Calculated properties

(111) cubic strontium fluoride surface, film 16.6 angstroms in thickness
functional: PBEsol+D3(BJ)
calculated smallest direct gap: 6.920 eV

orthorhombic InAl<sub>3</sub> (space group Pmmm)
functional: DFT-PBE
lattice constant a: 2.985 Å
lattice constant b: 4.009 Å
lattice constant c: 6.486 Å
density: 4.188 g/cm³
mean distance to the nearest neighbour: 2.879 Å
mean distance from Al to its 11 nearest neighbours: 2.956 Å

rock-salt BaTe (space group Fm-3m), (110) surface, 9.8 Å film
functional: DFT-PBE
electron affinity: 1.58 eV
experimental value: BaTe (cubic, Fm-3m): electron affinity 1.43 eV (298 K)

Y2Sc5InN8 (space group C222), Ti substituting for Sc (site 2 of 4), 10% Ti
functional: DFT (r2SCAN)
lattice constant a: 6.546 Å
lattice constant b: 9.179 Å
lattice constant c: 6.552 Å
mean distance from the doped site to its 6 nearest neighbours: 2.202 Å
change in volume per atom: -1.292 %